First-principles data

We ran HSE06 hybrid DFT on CdIn2SeS3 [P1] (remark: doubtful: it includes the strain energy of another functional's geometry) and found that its alloy formation enthalpy from the I-4 parent compounds CdIn2Se4 and CdIn2S4 is 1.602 meV/atom.
We ran rSCAN on CdIn2Se3S [P1] (remark: doubtful: it includes the strain energy of another functional's geometry) and found that its alloy formation enthalpy from the I-4 parent compounds CdIn2Se4 and CdIn2S4 is 1.958 meV/atom.